{"compound": "orthorhombic La7Ni16", "space_group": "Fmm2", "system": "palladium incorporated on the nickel sublattice (Pd_Ni) (6-fold site), sublattice concentration 1/32", "method": "MACE-MPA-0 (machine-learned potential)", "substitution energy E_sub [eV]": -0.64}